First-principles data

Q: What does r2SCAN molecular dynamics give for one impact of a neutral 5 eV H atom on Si(100)-(2×1), with one F on each dimer atom (incident along the normal, aimed at a point 0.1 Å from the highest Si atom, on a line that passes 0.59 Å from F 1.5 Å above the top and 0.10 Å from Si at the top, slab at 0 K) (remark: one trajectory, not a mean)?
A: The greatest depth of the H (below the host's highest atom, negative above it) is -0.67 Å, the closest approach of the projectile to any F atom is 0.80 Å and the closest approach of the projectile to any Si atom is 1.13 Å.